(110)-oriented zinc-blende InAs surface, film thickness 12.9 Å by DFT-HSE06 → calculated direct gap E_g,dir 1.240 eV [expt.: bulk InAs (zincblende, F-43m): band gap 0.35 eV (300 K)]